DFT results

NdAgSn in P63mc; r²SCAN; average Bader charge of Nd 1.49 e; average Bader charge of Ag -0.70 e; average Bader charge of Sn -0.80 e